First-principles data

When tetragonal (P42/nmc) ZrO2 with N on 3.12% of the anion sites and F on 3.12% of the anion sites (stress-free, Zr32O60N2F2 cell) is calculated with LDA (remark: not checked against measurements), the average high-frequency dielectric constant ε∞ is 5.62.

When an isolated pair of neutral Sn and Te atoms (lowest electronic state found, relative to the separate atoms) is calculated with scalar-relativistic MP2 (remark: not checked against measurements), the interatomic potential at 0.9 Å is 477.2 eV, the interatomic potential at 1 Å is 301.6 eV, the interatomic potential at 1.1 Å is 191.5 eV, the interatomic potential at 1.2 Å is 123.1 eV, the interatomic potential at 1.3 Å is 80.06 eV and the interatomic potential at 1.4 Å is 52.35 eV.

When an O atom (bonded to 2 In and 1 Ga at 1.85 to 2.14 Å) in a-InGaZnO4 obtained at a quenching rate of 3 K ps⁻¹ (defect-free, quenched sample 5) is calculated with r2SCAN with semicore states (remark: such values missed their lab check; a learned potential made the glass; the sign means little, as η is near 1), the C_Q(¹⁷O) is 5.32 MHz.

We ran r2SCAN+rVV10 on the reaction N-H* + Hf(NEtMe)4 → N-Hf(NEtMe)3* + HNEtMe (Hf(NEtMe)4 = tetrakis(ethylmethylamido)hafnium) at a full inhibitor layer of acetic acid (bound by AcOH + NH2* → C2H3O2* + NH3; 4.3 per nm²), less one molecule per cell, on amorphous Si3N4 with 4.3×10¹⁴ cm⁻² NH2 and 4.3×10¹⁴ cm⁻² NH (1.16 nm² cell) (remark: not checked against measurements; crowded by its periodic images; its edge-sharing tetrahedra may be unusually reactive; one patch of a glass that a learned potential made; the slab has a lower form) and found that its activation energy from the adsorbed state is 1.28 eV.

When beta-Ga2O3 in C2/m (threefold (two octahedral Ga neighbors) O site) is calculated with PBEsol, the on-site IFC of O (softest axis) is 5.6 eV/Å², the middle eigenvalue of the on-site force-constant matrix of O is 13.9 eV/Å² and the O self-force constant along the stiffest principal axis is 25.0 eV/Å².

We ran HSE06 on Al_{Ca} in fluorite calcium difluoride (with the pure elements as reservoirs) (remark: not checked against measurements) and found that its ΔHf (EF = E_VBM + Eg/2) is 1.90 eV, its favored charge state for the Fermi level at the gap center is 1 e, its ΔEf(q = +1) with the Fermi energy at the VBM is -2.82 eV and its ΔEf(q = -1) with the Fermi energy at the VBM is 13.08 eV.

We ran dielectric-dependent range-separated hybrid r2SCAN on Cr substituting for Pt in free-standing monolayer 1T-PtSe2 (remark: such values missed their lab check) and found that its E(+1/0) - E_VBM is 0.19 eV, its E_CBM - E(+1/0) is 2.28 eV, its vacuum-aligned ε(+1/0) is -6.25 eV, its E(0/−1) - E_VBM is 0.98 eV, its E_CBM - E(0/−1) is 1.49 eV and its vacuum-aligned ε(0/-1) is -5.46 eV.

When an O atom (in C5H11O2; bonded to H and C) of reacted tBuCOOH (turned into C5H11O2 (with H from the slab, on Si)) on Si0.5Ge0.5(100)-(2×1), with one H on each dimer atom (coverage 0.82 per nm²) is calculated with HSE06 ΔSCF on r2SCAN+rVV10 geometries (remark: one random arrangement of the alloy; other products may be lower), the O 1s binding energy (referenced to the vacuum level of the adsorbate-free surface, calibrated to one measured line) is 537.41 eV.

We ran ωB97M-V/SMD//B3LYP-D4 on the aqueous cleavage of the Ge-Te bond of GeH2(OH)-TeGeH3 (a cluster model of GeTe) by acid hydrolysis with H3O⁺ (3 further explicit waters, etchant at 1 mol/L, direct path with no adduct) (remark: this method missed its lab check; probably too high, as the hydronium must stay beside the bond) and found that its relative electronic energy of the pre-reactive complex (separated reactants set to zero) is -45.4 kJ mol⁻¹, its electronic energy of the first transition state relative to the separated reactants (3 H transfers) is 48.9 kJ/mol, its electronic energy of the intermediate relative to the separated reactants (with the bond whole) is 36.8 kJ/mol, its electronic energy of the second transition state relative to the separated reactants (Ge-O forms and Ge-Te breaks) is 44.8 kJ/mol and its electronic energy of the post-reaction complex with respect to the separated reactants is -3.4 kJ mol⁻¹.

We ran r2SCAN+rVV10 on rev-vdW-DF2 geometries on an ordered monolayer of the phosphonic acid C4H11O3P (R-PO(OH)2 → RPO3H* + ½ H2, R = butyl) on bare Cu(111) (4.55 molecules per nm², 1 per cell) (remark: not checked against measurements) and found that its energy of reaction per attached molecule starting from the unfunctionalised substrate and the gas (negative if downhill) is -1.90 eV and its work function Φ of the uncoated substrate is 4.94 eV.

When Ni_3/ML-WS2 (ML = monolayer) (lowest form found, unreacted with the surface) is calculated with PBEsol (remark: the same calculation in r2SCAN+rVV10 missed its lab check), the binding energy per atom relative to isolated adatoms (positive = bound) is 0.12 eV, the energy to remove one atom from the cluster as an isolated adatom is 0.25 eV, the formation energy per metal atom (reference: bulk metal) is 1.54 eV and the average binding energy per atom of the supported cluster, free-atom reference (positive = bound) is 3.92 eV.

We ran ωB97X-D3(BJ) on gaseous ZrCl(OMe)3⁻ (doublet, anion of: chlorotrimethoxozirconium) (remark: the ion is at best metastable) and found that its distance between the zirconium and chlorine atoms is 2.533 Å, its centre-to-ligand Zr–O distance is 1.997 Å, its min ∠Cl-Zr-O is 88 deg, its largest angle subtended at Zr by Cl and O is 154 deg, its narrowest O–Zr–O angle is 95 deg and its maximum O-Zr-O angle is 153 deg.

When the reaction HfCl4 → HfCl3* + Cl* (opening one of the surface's Si-O bonds) on a-SiO2 with 4.1 F/nm² (1.45 nm² cell) is calculated with ωB97M-V//r2SCAN+rVV10 (remark: not checked against measurements; one patch of a glass that a learned potential made; the slab has a lower form), the ΔEr for forming the adsorbed products from the non-interacting reactants is -0.64 eV.

When gaseous AlI2 (name: aluminium diiodide) is calculated with CCSD(T)//ωB97X-D3(BJ) (remark: not checked against measurements), the first vertical ionization energy is 7.89 eV, the electron affinity at the fixed neutral geometry is 2.00 eV, the adiabatic electron affinity is 2.66 eV and the vertical electron detachment energy of the anion is 3.03 eV.

When perovskite NaTaO3 ((001) film at +3% biaxial strain, space group Cc, pseudocubic axes a ≤ b) is calculated with PBEsol (remark: the same calculation in PBEsol on the r2SCAN+rVV10 structure missed its lab check), the electronic contribution to the permittivity along a is 4.85, the b-axis optical permittivity is 4.85 and the ε∞ (E ∥ c) is 5.02.

When the reaction Ti(N(CH3)2)2* → Ti(N(CH3)2)* + N(CH3)2* on Si/Ti-terminated Ti5Si3(0001) is calculated with harmonic transition-state theory on optB88-vdW//rev-vdW-DF2 (remark: the same calculation in rev-vdW-DF2 missed its lab check on barriers; the program warned about an electronic state), the decadic logarithm of the forward rate coefficient in s⁻¹ at 200 °C is 5.7, the decadic logarithm of the forward rate coefficient in s⁻¹ at 300 °C is 6.9, the decadic logarithm of the forward rate coefficient in s⁻¹ at 400 °C is 7.8 and the log10 kb (s⁻¹ per site, unit coverages) at 300 °C is 8.1.

We ran HSE06 on a vacancy of Al next to interstitial H in α-Al2O3 in R-3c (in its lowest form at each charge) (remark: not checked against measurements) and found that its defect relaxation volume in charge state -2 at EF = E_VBM is 4.4 Å^3, its ΔV_rel (q = -2, EF = EC) is -12.0 Å^3, its rate of change of the formation energy with equibiaxial tensile strain in (001), charge -2, Fermi level at the top of the valence band is -237 meV/%, its rate of change of the formation energy with uniaxial-stress tensile strain along [100], q = -2, Fermi energy at the valence band edge, lowest value over orientations is -101 meV/% and its max. dE_f/dε over orientations (uniaxial stress ∥ [100], tensile ε > 0, q = -2, EF = E_VBM) is -55 meV/%.

We ran rev-vdW-DF2 on CH adsorbed on Si-terminated ZrSi2(021) (axes c < a < b) and found that its closest C(ads)–Si(surf) contact is 1.88 Å, its closest C(ads)–Zr(surf) contact is 2.51 Å and its C–H bond length in the adsorbate is 1.10 Å.

When the first intermediate in the aqueous cleavage of the Si-Si bond of SiH2(OH)-Si(OH)3 (a cluster model of silicon) by HF2⁻ (3 further explicit waters, etchant at 1 mol/L, associative path; at this point: adduct) is calculated with B3LYP-D4/C-PCM, the distance between the central Si and the leaving Si is 2.356 Å, the Si-F bond length (entering group) is 1.723 Å and the angle between the newly bound group and the leaving group at the reaction center is 100 deg.

When one impact of a neutral 15 eV He atom on clean W(100) surface (incident along the normal, on a line that passes 0.19 Å from W 1.5 Å below the top and 0.21 Å from W 4.7 Å below the top, slab at 0 K) is calculated with r2SCAN molecular dynamics (remark: one trajectory, not a mean), the kinetic energy of the atoms remaining in or on the target in the last MD frame (97 fs) is 0.54 eV, the end-of-run PE gain (after 97 fs) is 0.53 eV and the heat carried away to the surrounding material via damping during the entire 97 fs simulation is 0.01 eV.

We ran rev-vdW-DF2//r2SCAN+rVV10 on H2 adsorbed on a full inhibitor layer of aniline (bound by aniline → C6H6N* + ½ H2; 4.5 per nm²) on pristine TiN(100) (1.78 nm² cell) (remark: r2SCAN+rVV10 missed its lab check on layers' densities and losses) and found that its energy change on adsorption of the intact molecule (negative if bound) is -0.18 eV.

When the gas-phase reaction WO2Br2 + NH3 → WO2Br(NH2) + HBr is calculated with PBE0-D3(BJ) (remark: not checked against measurements), the ΔH_298K for the reaction is 35.5 kJ mol⁻¹ and the entropy of reaction, ΔS_rxn (T = 298 K, P = 1 bar) is 1 J/(mol K).

When gaseous ZnMeBr (name: bromo(methyl)zinc) is calculated with ωB97M-V without VV10//ωB97X-D3(BJ), the μ_tot is 2.37 D.

We ran RPBE ΔSCF on r2SCAN+rVV10 geometries on a Cl atom (in Cl2Ti; bonded to Ti, and to Mo of the surface) of reacted TiCl4 (split into Cl2Ti (on Mo and O) and 2 × Cl (on Mo)) on O(2×1)/Mo(110) with threefold-hollow adsorption at θ_O = 0.5 (coverage 0.89 per nm²) (remark: its lab check passed, but had no case like this; other products may be lower) and found that its Cl 2p3/2 binding energy (referenced to the Fermi level, calibrated to one measured line) is 199.01 eV.